Calculated properties

We ran PET-OMAD-S+D3(BJ) (machine-learned potential) on a 2D form of Sn3SeS5 in #146 (2 monolayers) and found that its cleavage energy is 0.54 J/m².
We ran MACE-MPA-0 (machine-learned potential) on YSc4N5 in #87 and found that its bulk modulus is 177 GPa.
We ran PBE+D3(BJ) on a 2D form of BiIn2SbTe6 in #8 (number of layers: 1) (remark: doubtful) and found that its ionization potential is 5.12 eV.
We ran r²SCAN on Pb3ZrHfSnO9 in #6 and found that its density is 8.972 g/cm³, its mean distance to the nearest neighbour is 2.104 Å, its lattice constant a is 5.926 Å, its lattice constant b is 4.120 Å, its lattice constant c is 9.233 Å and its β of the conventional cell is 108.7 °.
We ran PBE on a LaCu2Ge2(100) slab in #139 (t_film = 4.2 Å) and found that its surface energy is 1.19 J/m².
When Cs3SnPb2I9 in #164 is calculated with HSEsol (remark: doubtful: it includes the strain energy of another functional's geometry), the energy of mixing from CsSnI3 and CsPbI3 in the Pm-3m structure is 0.349 meV/atom.
When Bi substituting for Te (site 1 of 4) in WMo3Se4Te4 in P3m1 (1 in 12) is calculated with HSE06, the computed widest gap near the Fermi level is 0.428 eV and the computed gap between filled and empty levels is 0.000 eV.
We ran PET-OMat-S (machine-learned potential) on Al2AsP in P-4m2 and found that its energy of mixing from AlAs and AlP in the F-43m structure is 6.665 meV/atom.
We ran PBE on the (11-20) surface of ZrMoN2 in P-6m2 (6.0 Å film) and found that its density of states within about 0.2 eV of the Fermi level is 0.885 states/eV per atom.
When Sn3Si15Ge16Sb2 in #8 (intermediate defect pair) is calculated with PBEsol (remark: doubtful: it includes the strain energy of another functional's geometry), the interaction energy of the pair (negative for attraction) is -0.014 eV.
When a 2D form of Al3GaSe4 is calculated with PBE (remark: doubtful), the hole mass (harmonic mean over directions) is 3.418 m_e.
We ran PBEsol on a (100) film of Fe4Co (about 11 Å thick ({211} on the underlying cubic axes)) (remark: doubtful) and found that its density of states within about 0.2 eV of the Fermi level is 0.638 states/eV per atom and its spin polarisation near the Fermi level is -27.04 %.
When the point defect As(Te) (next to 4 Cd) in Cd3Hg2Te5 in #119 (As doping level: 10%) is calculated with PBE, the computed gap between filled and empty levels is 0.000 eV.
Measurements on Cr (Im-3m) find a work function of 4.5 eV (approximate). When a bcc chromium(001) slab (t_film = 8.5 Å) is calculated with rev-vdW-DF2 (remark: doubtful), the work function is 4.35 eV.
We ran rev-vdW-DF2 on a Pt2GeSi(010) slab in #26 (t_film = 12.0 Å) and found that its density of states within about 0.2 eV of the Fermi level is 0.486 states/eV per atom.
We ran PBE on a FeCoNi(001) slab in #10 (t_film = 12.3 Å) and found that its surface energy is 2.03 J/m².
When the (100) surface of WMo2 in Fmmm (7.8 Å film) is calculated with PBEsol, the surface energy is 3.88 J/m².
We ran PBE on a 2D form of NiSnO2 (remark: doubtful: the cell and its end members may not have kept one structure) and found that its energy of mixing from SnO and NiO as such sheets is -64.73 meV/atom.
When a Na2LiGaAs2(110) slab in #64 (t_film = 13.9 Å) is calculated with PBE, the electron affinity is 3.40 eV.
We ran SCAN on Ta2ZrN3 in P-6m2 and found that its density of states within about 0.4 eV of the Fermi level is 0.345 states/eV per atom.
When Hf5ZrN6O3 in #8 is calculated with PBEsol (remark: doubtful), the hole mass (harmonic mean over directions) is 1.208 m_e.
We ran RPBE+D3(BJ) on a (110) film of InAs (about 9 Å thick, with Sb for the outermost As) and found that its ionization potential is 4.39 eV.
When a 2D form of 3R-tungsten disulfide (2 monolayers) is calculated with LDA (remark: doubtful), the electron affinity is 4.15 eV.
When a CuPt-ordered InAlP2(11-20) slab (t_film = 8.0 Å) is calculated with PBE0@PBE, the electron affinity is 3.54 eV.
When As substituting for S (next to 1 Cd and 3 Mg) in MgCdS2 in R3m (1 in 14) is calculated with PBE+D3(BJ) (remark: doubtful: it includes the strain energy of another functional's geometry), the substitution energy is 3.49 eV.
We ran BLYP on the (111) surface of Zr3Al in Pm-3m (10.1 Å film) and found that its work function is 3.21 eV.
We ran MACE-MPA-0 (machine-learned potential) on MgZnSe2 in #156 and found that its volume is 25.5 Å³ per atom.
We ran HSE06 on a film, in (111) orientation, of strontium fluoride (SrF2) (about 10 Å thick, with hydrogen in place of the outermost fluorine) and found that its computed band gap is 5.39 eV.
When the (11-20) surface of MgZnO2 in P3m1 (9.8 Å film) is calculated with PBEsol, the electron affinity is 3.67 eV.
We ran HSE06@PBE on the point defect O(i)^{0} in La3YO6 in #156 (30 atoms per supercell) and found that its computed widest gap near the Fermi level is 5.448 eV and its computed gap between filled and empty levels is 5.448 eV.
When the point defect F(i)^{0} in TiSn3O8 in #21 (36-atom simulation cell, with respect to the elemental phases) is calculated with LDA (remark: doubtful: it includes the strain energy of another functional's geometry), the defect formation energy is -0.17 eV.
We ran rev-vdW-DF2 on the (110) surface of MgGeP2 in I-42d (4.1 Å film) and found that its electron affinity is 4.38 eV.